Simulation summary

With LC-ωPBE-D3(BJ)/SMD//B3LYP-D4, we obtain for the aqueous reaction SiF3(SbH2) + H2O → SiF3(OH) + SbH3 (undissociated molecules at 1 mol/L in pure water, no explicit solvent) (remark: checked against only a few measurements) a G(products) − G(reactants) at 25 °C of -77.2 kJ/mol.

Calculations on the aqueous-phase reaction between H2O and Hf(OH)(OSiH3)3 forming SiH3(OH) and Hf(OH)2(OSiH3)2 (undissociated solutes at 1 mol L⁻¹ in pure water, no explicit solvent molecules) with LC-ωPBE-D3(BJ)/SMD//B3LYP-D4 (remark: checked against only a few measurements) yield a G(products) − G(reactants) at 25 °C of 16.1 kJ/mol.

Calculations on the aqueous-phase reaction between HOCl and GeH(OH)2(GeH3) forming HCl and GeH(OH)2(OGeH3) (undissociated solutes at 1 mol L⁻¹ in pure water, no explicit solvent molecules) with ωB97M-V/SMD//B3LYP-D4 (remark: checked against only a few measurements) yield a G(products) − G(reactants) at 25 °C of -289.0 kJ/mol and a reaction electronic energy of -292.7 kJ/mol.

Calculations on the aqueous-phase reaction between H2O and Ge(OH)(GeH3)2(OGeH3) forming GeH3(OH) and Ge(OH)2(GeH3)2 (undissociated solutes at 1 mol L⁻¹ in pure water, no explicit solvent molecules) with PBE0-D3(BJ)/SMD//B3LYP-D4 (remark: checked against only a few measurements) yield a G(products) − G(reactants) at 25 °C of -4.4 kJ/mol.

With DLPNO-CCSD(T)/CBS//B3LYP-D4 plus ωB97M-V/SMD solvation, we obtain for the aqueous-phase reaction between H2O2 and Zn(OH)(SH)(H2O)2 forming H2O and Zn(OH)(OSH)(H2O)2 (undissociated solutes at 1 mol L⁻¹ in pure water, no explicit solvent molecules) (remark: checked against only a few measurements) a G(products) − G(reactants) at 25 °C of -158.6 kJ/mol.

With ωB97M-V/C-PCM//B3LYP-D4, we obtain for the aqueous reaction H3PO4 + In(OH)2(NHInF2(H2O))(H2O) → P(O)(OH)2(OInF2(H2O)) + In(OH)2(NH2)(H2O) (undissociated solutes at 1 mol L⁻¹ in pure water, no explicit solvent molecules) (remark: checked against only a few measurements) a G(products) − G(reactants) at 25 °C of -21.7 kJ/mol.

With PBE0-D3(BJ)/SMD//B3LYP-D4, we obtain for the aqueous-phase reaction between S(O)2(OH)(OOH) and Ge(GeH3)4 forming H2SO4 and Ge(GeH3)3(OGeH3) (undissociated solutes at 1 mol L⁻¹ in pure water, no explicit solvent molecules) (remark: checked against only a few measurements) a G(products) − G(reactants) at 25 °C of -334.4 kJ/mol.

Calculations on the aqueous reaction Si(OH)3(OCH2CH3) + H3PO4 → CH3CH2OH + Si(OH)3(OP(O)(OH)2) (undissociated molecules at 1 mol/L in pure water, no explicit solvent) with DLPNO-CCSD(T)/CBS//B3LYP-D4 plus ωB97M-V/SMD solvation (remark: checked against only a few measurements) yield a G(products) − G(reactants) at 25 °C of -2.9 kJ/mol.

With ωB97M-V/C-PCM//B3LYP-D4, we obtain for the aqueous-phase reaction between S(O)2(OH)(OOH) and Ge(OH)3(SiH3) forming H2SO4 and Ge(OH)3(OSiH3) (undissociated solutes at 1 mol L⁻¹ in pure water, no explicit solvent molecules) (remark: checked against only a few measurements) a G(products) − G(reactants) at 25 °C of -469.0 kJ/mol.

With ωB97M-V/C-PCM//B3LYP-D4, we obtain for the aqueous-phase reaction between Si(CH3)2(CH2Cl)(OSiH3) and HF forming SiF(CH3)2(CH2Cl) and SiH3(OH) (undissociated solutes at 1 mol L⁻¹ in pure water, no explicit solvent molecules) (remark: checked against only a few measurements) a G(products) − G(reactants) at 25 °C of -27.6 kJ/mol.

With ωB97M-V/SMD//B3LYP-D4, we obtain for the aqueous-phase reaction between SiH(CH3)3 and H2O2 forming Si(OH)(CH3)3 and H2O (undissociated solutes at 1 mol L⁻¹ in pure water, no explicit solvent molecules) (remark: checked against only a few measurements) a G(products) − G(reactants) at 25 °C of -435.9 kJ/mol and a reaction electronic energy of -452.0 kJ/mol.

With ωB97M-V/C-PCM//B3LYP-D4, we obtain for the forward reaction of the aqueous equilibrium HOCl + [SiH2(OH)(BH3)]⁻ ⇌ HCl + [SiH2(OH)(OBH3)]⁻ (undissociated solutes at 1 mol L⁻¹ in pure water, no explicit solvent molecules) (remark: checked against only a few measurements; continuum solvation is poor at so high a charge) a G(products) − G(reactants) at 25 °C of -393.6 kJ/mol.

Calculations on the conversion of CH3COOH and SiF(NHSiH3)3 to SiF(NHSiH3)2(OC(O)(CH3)) and SiH3(NH2) in aqueous medium (undissociated solutes at 1 mol L⁻¹ in pure water, no explicit solvent molecules) with LC-ωPBE-D3(BJ)/SMD//B3LYP-D4 (remark: checked against only a few measurements) yield a G(products) − G(reactants) at 25 °C of -4.5 kJ/mol.

With LC-ωPBE-D3(BJ)/SMD//B3LYP-D4, we obtain for the solution-phase reaction H3PO4 + Ti(OH)3(OTiF2(OH)) → TiF2(OH)(OP(O)(OH)2) + Ti(OH)4 (solvent: water) (undissociated solutes at 1 mol L⁻¹ in pure water, no explicit solvent molecules) (remark: checked against only a few measurements) a G(products) − G(reactants) at 25 °C of 9.7 kJ/mol.

Calculations on the aqueous-phase reaction between HF and SiF3(CH2OH) forming CH3OH and SiF4 (undissociated solutes at 1 mol L⁻¹ in pure water, no explicit solvent molecules) with DLPNO-CCSD(T)/CBS//B3LYP-D4 plus ωB97M-V/SMD solvation (remark: checked against only a few measurements; the continuum hydrates HF too weakly) yield a G(products) − G(reactants) at 25 °C of -128.4 kJ/mol.